Crystal, Symmetry, System, Functional, Density of electronic states g(E) within roughly 0.4 eV on either side of the Fermi level [states/eV per atom]
GaPd12Mg3, P4/mmm, "neutral N interstitial, supercell of 32 atoms", HSE06, 0.533
Sn3InAu4Sr2, C222, "substitutional Ga impurity at the Au site (site 2 of 3), substituted fraction x = 1/12", PBEsol, 0.370
Mg7PbGe4, Cm, far pair, PBEsol, 0.282
Ta3Al, Pm-3n, "Nb substituting for Ta, 1 in 24", HSE06, 0.944